## ytterbium yttrium nickel antimonide Yb3YNi4Sb4 in P-43m, No. 215, at 12 gigapascals
r2SCAN meta-GGA results
net spin moment: 0.1 μB per atom

## Fe4Co intermetallic in I4/mmm, No. 139
r2SCAN+rVV10 results
net spin moment: 2.5 μB per atom